First-principles data

DD-PBE0 on HSE06 geometries run on monoclinic O2Zr [P21/c], F_{O}–Hf_{Zr} complex, charge 0, spin 1/2, on the O site with 3 Zr at a mean 2.09 Å, about C1 symmetry, nucleus: Zr with 7 O at 2.04 to 2.28 Å, 3.37 Å from the atom with the most spin (remark: hardly checked against measurements for such a metal; much of the isotropic part may be the PAW potential's error; the isotropic part is numerically unsure by about 3 MHz; the orbital term is left out, and may be large; the isotropic part lacks core polarization) finished: isotropic hyperfine parameter a for zirconium-91 = 10.9 MHz